Computed values

Crystal & Symmetry & Case & Theory & Work function Φ [eV] \\
\hline
Ti4IrAg & P4/mmm & (001) face, a half-occupied layer of Ag termination above Ti & r2SCAN & 4.12 \\
Ba2NiIrIn4 & Amm2 & (100) surface, ending in half a plane of In over BaNi & r2SCAN & 3.30 \\
Sc6Ir7Al16 & Fm-3m & (111) face, 3 Al termination above Ir4Al2 & r2SCAN & 4.48 \\
BaTa4O6 & P4/mmm & (101) surface, ending in O (out of TaO2) over TaO (out of TaO2) and TaO2 & r2SCAN & 3.92 \\
YRh3O6 & Cmmm & (100) surface, ending in 2 O over 2 Rh & r2SCAN & 5.46 \\
Zr3InN & Cmcm & (010) face, a half-occupied layer of In termination above 2 Zr & r2SCAN & 3.95 \\
CaYPd4In2 & P-6m2 & (10-10) face, CaPd2 termination above YPd2 & r2SCAN & 3.41 \\
Fe2NiGa inverse Heusler alloy & - & (100) face, FeNi termination above FeGa & r2SCAN & 4.10 \\
ScZrAu2Ga2 & P-6m2 & (10-10) face, 2 Ga termination above ScZr & r2SCAN & 4.86 \\
TaGa2 & Cmcm & (001) face, a half-occupied layer of TaGa2 termination above TaGa2 & r2SCAN & 4.39 \\
RuRh4Al5 & P4/mmm & (100) face, 4 Al (out of 5 Al) termination above RuRh4 & r2SCAN & 3.47 \\
Mn3RhSe6 & R3 & (01-12) face, Se termination above Se and 2 Mn & r2SCAN & 5.13 \\
NiGaV3Se8 & R3m & (10-11) face, Ga termination above 4 Se & r2SCAN & 5.40 \\
Pt5Ga3 & Cmmm & (110) surface, ending in half a plane of Ga over 2 Pt & r2SCAN & 4.62 \\
half-Heusler MgPdSb & F-43m & (110) face, MgPdSb termination above MgPdSb & r2SCAN & 4.45 \\
D022 VAl3 & - & (101) face, a half-occupied layer of Al termination above Al and V & r2SCAN & 4.37 \\
Ba3CaIr2O9 & P-3m1 & (0001) face, a half-occupied layer of Ca termination above Ba & r2SCAN & 1.89 \\
Y2Pt3CuSi4 & P-4m2 & (100) face, YPt2Si2 termination above YPtCuSi2 & r2SCAN & 4.34 \\
Pt5AlP & P4/mmm & (100) face, Pt2Al termination above Pt3P & r2SCAN & 4.85 \\
CaCo2P2 & I4/mmm & (001) surface, ending in half a plane of Ca over P & r2SCAN & 1.71 \\
LaAu2GaSn & P4/nmm & (101) face, a half-occupied layer of La termination above AuGa & r2SCAN & 3.40 \\
Zr2VMo3 & R-3m & (0001) face, Zr termination above V & r2SCAN & 3.37 \\
Gd2Zn6Ge3 & P-62m & (0001) surface, ending in Gd2Zn3 over Zn3Ge3 & r2SCAN & 3.84 \\
Sr5Al2As6 & Pbam & (010) face, Sr termination above As & r2SCAN+rVV10 & 2.03 \\
AlCrTaO6 & P42nm & (100) surface, ending in 3 O over AlCrTa & r2SCAN & 6.57 \\
Zr2Cr3Mn & C2/m & (110) surface, ending in Cr2Mn over Zr & r2SCAN & 4.42 \\
ScCo6Al5 & Cmmm & (010) surface, ending in Co2Al2 over Co2Al2 & r2SCAN & 4.72 \\
Cu2SnO3 & Imm2 & (132) face, CuO termination above SnO2 & r2SCAN & 5.17 \\
DyZn12 & I4/mmm & (100) surface, ending in half a plane of Zn over Zn and 4 Zn & r2SCAN & 4.41 \\
Co4GaGe3 & R3 & (10-11) surface, ending in CoGe over Ge & r2SCAN & 4.57 \\
Y2CuGe6 & Amm2 & (011) face, Ge termination above Ge and Cu & r2SCAN & 4.44 \\
Nb7Mo & P4/mmm & (001) face, Nb termination above Nb, Nb, Nb and Nb & r2SCAN & 3.56 \\